DFT results

DFT-r2SCAN run on Cr at the Σ13 (431)[-111] symmetric tilt grain boundary in bcc Mo, one solute atom per 1.01 nm² (remark: only its sign was checked against measurements) finished: Rice-Wang change in work of separation per solute atom, solute at its most stable site on either fracture surface (negative if embrittling) = -0.08 eV, change in work of separation per unit area (solute at its most stable site on either fracture surface) = -0.01 J/m^2